Calculated properties

With r2SCAN on HSE06 geometries, we obtain for Rh on Zn's site in wurtzite ZnO in P63mc (charge +2, spin 1/2, about Cs symmetry, nucleus: Zn with 4 O at 1.94 to 2.06 Å, 3.42 Å from the atom with the most spin, mean of 2 alike) (remark: the isotropic part lacks core polarization) an isotropic part of the zinc-67 hyperfine coupling of 3.88 MHz and a Zn-67 anisotropic HFCC A_dip (A∥ = A_iso + 2A_dip) of 0.93 MHz.